First-principles data

[RPBE] C11b MoSi2(110) / 4 atomic planes of bcc W(110) / C11b MoSi2(110) junction, stack listed bottom to top, 4:10:4 surface unit cells, maximum strain 0.7%, twist between close-packed rows of successive crystals 4° then 4° (remark: the same calculation in r2SCAN missed its lab check; an idealized interface): W_adh between W and the upper MoSi2 slab = 3.94 J/m^2
[vdW-DF-cx] fcc Ir(111) / one sheet of h-BN / fcc Ir(111) junction, listed from the bottom up, matched at 13:16:13 surface cells, strained by up to 1.2%, each crystal's close-packed rows turned from the last one's by 14° then 14°, the two leads twinned, taking the sheet's zigzag rows (remark: the same calculation in r2SCAN missed its lab check; an idealized interface): work of adhesion (between the lower Ir and the h-BN) = 0.57 J/m²